| crystal | symmetry | case | method | remark | result |
|---|---|---|---|---|---|
| hexagonal TiCu$_3$Al$_2$ intermetallic | P6$_3$/mmc, #194 | (10-10) face, 10.6 Å film | DFT-r2SCAN | - | average DOS within approximately ±0.2 eV of the Fermi level 0.571 states/eV per atom |
| TlFeSe2 | C2/m | - | optB88-vdW | not the ground state; doubtful | average DOS within approximately ±0.2 eV of the Fermi level 0.666 states/eV per atom |
| hexagonal Mg$_6$In$_2$Ga intermetallic | P-62m, #189 | (10-10) face, 20.8 Å film | DFT-r2SCAN | doubtful: the k-mesh, or the interpolation on it, may be too coarse | average DOS within approximately ±0.2 eV of the Fermi level 0.291 states/eV per atom |
| hexagonal ZrCu$_3$ intermetallic | P6$_3$/mmc, #194 | - | r2SCAN+SOC | - | average DOS within approximately ±0.2 eV of the Fermi level 0.693 states/eV per atom |
| trigonal manganese gallium silicide Mn$_2$Ga$_2$Si | P-3m1, #164 | (0001) face, 10.0 Å film | HSEsol | - | average DOS within approximately ±0.2 eV of the Fermi level 0.403 states/eV per atom; spin polarisation in the vicinity of the Fermi level -20.71 %; highest spin moment of any atom 3.878 μ_B |
| monoclinic chromium phosphide CrP$_4$ | C2/c, #15 | (001) face, 5.3 Å film | DFT-HSE06 | - | average DOS within approximately ±0.2 eV of the Fermi level 0.224 states/eV per atom |
| orthorhombic LaPdGaAl$_2$ intermetallic | Imm2, #44 | (010) face, 8.7 Å film | HSE12s+SOC | - | average DOS within approximately ±0.2 eV of the Fermi level 0.574 states/eV per atom |
| orthorhombic NbPt intermetallic | Pmma, #51 | - | DFT-r2SCAN | - | average DOS within approximately ±0.2 eV of the Fermi level 0.823 states/eV per atom; average v$_F$ 4.228 10⁵ m/s |
| titanium gallium germanide Ti$_2$GaGe$_3$ | - | slab model of the (010) surface, about 11 Å thick (on the ordered crystal's own axes) | DFT-HSE06 | - | average DOS within approximately ±0.2 eV of the Fermi level 0.473 states/eV per atom |
| tetragonal SrMg$_2$Rh$_2$ intermetallic | P4/mbm, #127 | (100) face, 11.6 Å film | DFT-r2SCAN | - | average DOS within approximately ±0.2 eV of the Fermi level 0.550 states/eV per atom |
| tetragonal Rh$_3$Pt intermetallic | I4/mmm, #139 | (100) face, 7.6 Å film | HISS | - | average DOS within approximately ±0.2 eV of the Fermi level 1.101 states/eV per atom |
| Sr$_4$Mg$_3$ intermetallic | - | slab model of the (110) surface, about 9 Å thick, with Ca for the outermost Mg | DFT-PBEsol | - | average DOS within approximately ±0.2 eV of the Fermi level 1.226 states/eV per atom |
| Pt3SSe3Te2 | Cm | - | SG4 | - | average DOS within approximately ±0.2 eV of the Fermi level 0.328 states/eV per atom |
| orthorhombic CaLa$_2$Pd intermetallic | Pnma, #62 | (001) face, 9.6 Å film | vdW-DF3-opt1 | - | average DOS within approximately ±0.2 eV of the Fermi level 1.401 states/eV per atom |
| tetragonal vanadium oxide VO | P4/nmm, #129 | (100) face, 12.6 Å film | HISS | - | average DOS within approximately ±0.2 eV of the Fermi level 0.184 states/eV per atom |
| EuAl2Ge2 | P-3m1 | - | DFT-PBEsol | - | average DOS within approximately ±0.2 eV of the Fermi level 1.005 states/eV per atom; spin polarisation in the vicinity of the Fermi level 86.20 %; highest spin moment of any atom 6.731 μ_B |
| tetragonal ordered Mg$_{0.8}$Zn$_{0.2}$In | P4/mmm, #123 | (101) face, 6.3 Å film | DFT-HSE06 | doubtful | average DOS within approximately ±0.2 eV of the Fermi level 0.300 states/eV per atom |
| tetragonal TaRh$_2$Zn intermetallic | I4/mmm, #139 | - | WC | - | average DOS within approximately ±0.2 eV of the Fermi level 0.315 states/eV per atom; average v$_F$ 6.263 10⁵ m/s |
| hexagonal palladium nickel germanide PdNiGe | P-62m, #189 | - | HSE12s | - | average DOS within approximately ±0.2 eV of the Fermi level 0.207 states/eV per atom |
| Zr4GaSi | P4/mcc | (101) surface, 8.3 Å film | vdW-DF3-opt2 | - | average DOS within approximately ±0.2 eV of the Fermi level 0.983 states/eV per atom |
| cubic Mn$_3$Co intermetallic | Fm-3m, #225 | (110) face, 6.0 Å film | DFT-HSE06 | - | average DOS within approximately ±0.2 eV of the Fermi level 0.364 states/eV per atom; highest spin moment of any atom 4.281 μ_B |
| tetragonal FeRh$_2$Sn intermetallic | I4/mmm, #139 | (100) face, 6.1 Å film | DFT-HSE06 | - | average DOS within approximately ±0.2 eV of the Fermi level 0.377 states/eV per atom; spin polarisation in the vicinity of the Fermi level -7.20 %; highest spin moment of any atom 3.670 μ_B |
| trigonal Cr$_2$Al intermetallic | P-3m1, #164 | - | MS-PBEl | - | average DOS within approximately ±0.2 eV of the Fermi level 0.593 states/eV per atom; average v$_F$ 4.270 10⁵ m/s |
| orthorhombic hafnium oxide Hf$_2$O | Pnnm, #58 | (001) face, 7.9 Å film | DFT-HSE06 | - | average DOS within approximately ±0.2 eV of the Fermi level 0.458 states/eV per atom |
| L12 Pt$_3$Zr | Pm-3m, #221 | - | DFT-PBEsol | - | average DOS within approximately ±0.2 eV of the Fermi level 0.163 states/eV per atom; average v$_F$ 3.787 10⁵ m/s |
| rhombohedral Rh | R-3m, #166 | (0001) face, 4.4 Å film | DFT-HSE06 | - | average DOS within approximately ±0.2 eV of the Fermi level 0.713 states/eV per atom |
| orthorhombic Sc$_2$PdCuAl$_4$ intermetallic | Amm2, #38 | - | DFT-r2SCAN | - | average DOS within approximately ±0.2 eV of the Fermi level 0.288 states/eV per atom |
| ZrTiSn | - | (001) film, about 8 Å thick (on the ordered crystal's own axes) | DFT (LDA) | - | average DOS within approximately ±0.2 eV of the Fermi level 1.458 states/eV per atom; highest spin moment of any atom 0.000 μ_B |
| monoclinic ordered Zr$_{0.5}$Ti$_{0.5}$N | C2/m, #12 | (010) face, 6.2 Å film | optB88-vdW | - | average DOS within approximately ±0.2 eV of the Fermi level 0.530 states/eV per atom |
| Ge4C | R-3m | (11-20) surface, 5.6 Å film | vdW-DF2 | - | average DOS within approximately ±0.2 eV of the Fermi level 0.332 states/eV per atom |
| IrNiCu2 | P4mm | (110) surface, 9.2 Å film | DFT-HSE06 | - | average DOS within approximately ±0.2 eV of the Fermi level 0.669 states/eV per atom |
| tetragonal Fe$_5$Co$_3$PdNi intermetallic | P4mm, #99 | (110) face, 7.6 Å film | DFT-r2SCAN | - | average DOS within approximately ±0.2 eV of the Fermi level 0.570 states/eV per atom; highest spin moment of any atom 3.315 μ_B |